Simulation summary

With r²SCAN, we obtain for Ti4Mn4N [P4/mmm] a formation energy of -0.5 eV per atom.

Calculations on BaCaPb2Sn2 [R-3m] with r²SCAN yield a formation energy of -0.5 eV per atom.